- TiWAl6 in P4/mmm: r2SCAN (remark: without LO-TO splitting) ω_max(Γ) 383 cm^-1
- hcp Ir in P6₃/mmc, pressurized to 10 GPa: PET-OMat-S (machine-learned potential) (remark: without LO-TO splitting) ω_max(Γ) 214 cm^-1
- Li₃PS₄ in I4̄2m, +2% uniaxial strain parallel to [110]: optB88-vdW (remark: doubtful) average electron effective mass 1.14 m_0
- MnTi₂O₅ in Cmcm: PBE+U magnetic moment per atom 0.00 μB/atom
- VNb5N6 in P-6m2: WC mean density of states in a window of roughly ±0.4 eV centred on EF 0.279 states/eV per atom
- TaSbO₅ in I4mm: PET-OMAD-S (machine-learned potential) V/N 18.5 A^3/atom
- NiAu in P6̄m2: PBEsol magnetic moment per atom 0.17 μB/atom
- Fe₄Co₃Pd in Cmmm: PBE formation enthalpy -0.01 eV per atom
- ThO2 in Fm-3m, +2% biaxial strain in the (001) plane, other dimensions held: LDA (remark: doubtful) average electron effective mass 1.60 m_0
- ScBa₂BiO₆ in P4/mmm, P4/mmm atomic arrangement with 67% mixed pairs: AM05 (remark: doubtful: it includes the strain energy of another functional's geometry) relative energy taking the P4/mmm atomic ordering with 33% unlike-species pairs as zero -21.04 meV per atom
- MoC in P6₃/mmc: rev-vdW-DF2 (remark: doubtful: it includes the strain energy of another functional's geometry) formation enthalpy -0.07 eV per atom [measured: MoC (phase not stated): formation enthalpy = -28.5 kJ/mol (298.15 K)]
- Ga2TeSe in P-3m1: PBE+D3(BJ) V/N 27.2 A^3/atom